Simulation summary

[evGW0@r2SCAN] Al2ZrO5 (Cmcm), -0.5% biaxial strain in the (001) plane: calculated Eg = 7.48 eV
[SG4] CoSi (cobalt monosilicide) (Pnma, orthorhombic), -1.2% biaxial strain in the (001) plane: calculated Eg = 0.00 eV
[vdW-DF3-opt1] MoRh₂ (Cmcm, orthorhombic): calculated Eg = 0.00 eV; vs experiment: MoRh2 (ε, hexagonal, P63/mmc): band gap = 0 eV (a metal, no gap)
[HSE06+D3] TiAs2O6ClF (P3): calculated Eg = 4.99 eV
[DD-RSH-CAM] Rb₂AcBiS₄ (P2/m, monoclinic), at 6 GPa: calculated Eg = 3.16 eV
[DFT (LDA)] HfTiIn (P4/nmm, tetragonal), on the lattice of HfZrIn: calculated Eg = 0.00 eV
[GW (G0W0@HSE06)] Li2TlAsCl6 (R-3): calculated Eg = 4.81 eV
[r2SCAN+SOC] BaLaPd₂P₂ (P3̄m1, trigonal), at 6 GPa: calculated Eg = 0.00 eV